Simulation summary

compound & symmetry & case & functional & remark & result \\
\hline
4H-silicon carbide & - & Cl_C–B_Si center, 4H polytype, charge 0, C1 symmetry, atom: the defect's B, with 3 C as neighbours & RPBE at r²SCAN's lattice & - & single-atom (Einstein) wavenumber (stiffest axis, with all other atoms held) 756 cm-1 \\
α-quartz SiO2 & P3221 & N on O's site next to Zr on Si's site, charge +1, C1 symmetry, atom: the defect's N, with 1 O, 1 Si and 1 Zr as neighbours & r2SCAN meta-GGA & the structure may be metastable in r2SCAN & single-atom (Einstein) wavenumber (stiffest axis, with all other atoms held) 873 cm-1; single-atom (Einstein) wavenumber (middle axis, with all other atoms held) 685 cm-1; single-atom (Einstein) wavenumber (softest axis, with all other atoms held) 402 cm-1 \\
silicon-I & - & O_i–C_i center, charge 0, Cs symmetry, atom: the defect's O, with 3 Si as neighbours & r2SCAN meta-GGA & - & single-atom (Einstein) wavenumber (stiffest axis, with all other atoms held) 702 cm-1; single-atom (Einstein) wavenumber (middle axis, with all other atoms held) 444 cm-1; single-atom (Einstein) wavenumber (softest axis, with all other atoms held) 270 cm-1 \\
monoclinic hafnia & No. 14 & N_O–C_O center, charge +3, at a 3-fold site of O, C1 symmetry, atom: the defect's N, with 1 C and 3 Hf as neighbours & r2SCAN meta-GGA & - & single-atom (Einstein) wavenumber (stiffest axis, with all other atoms held) 1409 cm-1; single-atom (Einstein) wavenumber (middle axis, with all other atoms held) 404 cm-1; single-atom (Einstein) wavenumber (softest axis, with all other atoms held) 360 cm-1 \\